1. the reaction CHCCH* → CHC* + CH* on Mo(110): rev-vdW-DF2 (remark: this method missed its lab check) energy barrier for the surface reaction from the adsorbed initial state 0.51 eV
2. AlF₂* dissociation to AlF* + F* on the NiAl(110) surface exposing both Al and Ni: optB88-vdW//rev-vdW-DF2 (remark: the same calculation in rev-vdW-DF2 missed its lab check) energy barrier for the surface reaction from the adsorbed initial state 0.80 eV
3. CCCHCO(a) → CHCC(a) + CO(a) on the ruthenium (101̄1) surface: r²SCAN+rVV10//rev-vdW-DF2 (remark: the same calculation in rev-vdW-DF2 missed its lab check) energy barrier for the surface reaction from the adsorbed initial state 0.61 eV
4. elementary step CH₃I* + * → CH₃* + I* on C54-TiSi₂(111) with Si termination: r²SCAN+rVV10//rev-vdW-DF2 (remark: the same calculation in rev-vdW-DF2 missed its lab check) energy barrier for the surface reaction from the adsorbed initial state 0.88 eV, transition-state energy relative to the gas-phase reactant 0.29 eV
5. surface reaction Al(N(CH₃)₂)(ads) → Al(ads) + N(CH₃)₂(ads) on RuAl(100) with Al termination: rev-vdW-DF2 (remark: this method missed its lab check) energy barrier for the surface reaction from the adsorbed initial state 0.90 eV
6. the reaction Ti(NH)I3* → TiI3* + NH* on N/Ti-terminated TiN(100): rev-vdW-DF2 (remark: this method missed its lab check) energy barrier for the surface reaction from the adsorbed initial state 2.62 eV
7. CH₂C(CH₂)O* → CH₂C(CH)O* + H* on Cu(111): rev-vdW-DF2 (remark: this method missed its lab check) energy barrier for the surface reaction from the adsorbed initial state 1.65 eV
8. surface reaction Mo(NH2)(CO)3(ads) → Mo(CO)3(ads) + NH2(ads) on Mo/N-terminated β-Mo2N(001): rev-vdW-DF2 (remark: this method missed its lab check) energy barrier for the surface reaction from the adsorbed initial state 0.76 eV
9. the reaction CH3NC(CH3)O* → CH3C(O)NCH2* + H* on Rh(111): RPBE//rev-vdW-DF2 energy barrier for the surface reaction from the adsorbed initial state 0.93 eV
10. the reaction SiH2N(CH3)2* → N(CH3)2* + SiH2* on Si-terminated tetragonal MoSi2(112): r²SCAN+rVV10//rev-vdW-DF2 (remark: the same calculation in rev-vdW-DF2 missed its lab check) energy barrier for the surface reaction from the adsorbed initial state 0.51 eV
11. Al(CH₃)F* dissociation to Al(CH₃)* + F* on the RhAl(110) surface exposing both Al and Rh: optB88-vdW//rev-vdW-DF2 (remark: the same calculation in rev-vdW-DF2 missed its lab check) energy barrier for the surface reaction from the adsorbed initial state 0.75 eV
12. reaction cyclo[CH2CH2CHCHCH]* → CpH* + H* on Si-terminated PtSi(011) (axes b < a < c): optB88-vdW//rev-vdW-DF2 (remark: the same calculation in rev-vdW-DF2 missed its lab check) energy barrier for the surface reaction from the adsorbed initial state 0.90 eV
13. cyclo[CH(SiCl)CHCHCHCH](ads) → cyclo[CH(Si)CHCHCHCH](ads) + Cl(ads) over Si-terminated Mo₃Si (110): r²SCAN+rVV10//rev-vdW-DF2 (remark: the same calculation in rev-vdW-DF2 missed its lab check) energy barrier for the surface reaction from the adsorbed initial state 0.68 eV
14. elementary step CCCHCCF* + * → CCCHCC* + F* on θ-CuAl₂(001) with Al termination: rev-vdW-DF2 (remark: this method missed its lab check) energy barrier for the surface reaction from the adsorbed initial state 0.40 eV
15. Cl loss from SiCl₂OCH(CH₂N(CH₃)₂)(CH₃)* to give SiClOCH(CH₂N(CH₃)₂)(CH₃)* + Cl* on the Ni/Si-terminated (111) facet of NiSi: optB88-vdW//rev-vdW-DF2 (remark: the same calculation in rev-vdW-DF2 missed its lab check) energy barrier for the surface reaction from the adsorbed initial state 0.20 eV
16. the reaction Al(N(CH3)2)3F* → Al(N(CH3)2)3* + F* on Al-terminated Al3Ta(110): r²SCAN+rVV10//rev-vdW-DF2 (remark: the same calculation in rev-vdW-DF2 missed its lab check) energy barrier for the surface reaction from the adsorbed initial state 0.57 eV
17. the reaction CH3C* → CH3* + C* on Al/Co-terminated CoAl(110): optB88-vdW//rev-vdW-DF2 (remark: the same calculation in rev-vdW-DF2 missed its lab check) energy barrier for the surface reaction from the adsorbed initial state 1.63 eV
18. surface reaction cyclo[CH₂CH₂CH₂CHCHCH](ads) → chd(ads) + H(ads) on Co(0001), chd: 1,3-cyclohexadiene: RPBE//rev-vdW-DF2 energy barrier for the surface reaction from the adsorbed initial state 0.69 eV
19. HN(CH₃)₂* → N(CH₃)₂* + H* on W(110): rev-vdW-DF2 (remark: this method missed its lab check) energy barrier for the surface reaction from the adsorbed initial state 0.81 eV, transition-state energy relative to the gas-phase reactant -0.60 eV
20. the reaction cyclo[CH2CH2CHCHCH]* → CpH* + H* on Ir(111): optB88-vdW//rev-vdW-DF2 (remark: the same calculation in rev-vdW-DF2 missed its lab check) energy barrier for the surface reaction from the adsorbed initial state 0.48 eV
21. the reaction SiH* → H* + Si* on Si-terminated MnP-type RhSi(011) (axes b < a < c): RPBE//rev-vdW-DF2 energy barrier for the surface reaction from the adsorbed initial state 0.40 eV
22. CH₃CH(CH₃)NCHC* → CH₃C(CH₃)NCHC* + H* on the Si-terminated NiSi₂(111) surface: r²SCAN+rVV10//rev-vdW-DF2 (remark: the same calculation in rev-vdW-DF2 missed its lab check) energy barrier for the surface reaction from the adsorbed initial state 1.34 eV
23. reaction cyclo[CH2CH2CH2CHCHCH]* → chd* + H* on Ru/Si-terminated CsCl-type RuSi(110), chd: 1,3-cyclohexadiene: rev-vdW-DF2 (remark: this method missed its lab check) energy barrier for the surface reaction from the adsorbed initial state 0.73 eV
24. CH₃* → CH₂* + H* on the Si-terminated CoSi₂(111) surface: rev-vdW-DF2 (remark: this method missed its lab check) energy barrier for the surface reaction from the adsorbed initial state 0.73 eV